OH-terminated α-cristobalite SiO2(101) bearing 4.9 single Si–OH groups per square nanometer, V atom (in ClH2NOV; bonded to O, N and Cl, and to O of the surface) of the adsorbed product of the step O-VOCl2* + NH3 → O-VOCl(NH2)* + HCl (earlier: VOCl3 binds at O-H and loses Cl as HCl), θ = 0.61 nm⁻² / HSE06 ΔSCF on r²SCAN+rVV10 geometries (remark: its lab check passed, but had no case like this; its calibration, in a metal, may not carry over; the product may have lower forms; less sure, as electrons probably drifted into a level that the hole pulls down; less sure for a transition metal in a compound) / core-level V 2p3/2 binding energy (from the vacuum level of the adsorbate-free surface, calibrated to one measured line): 523.31 eV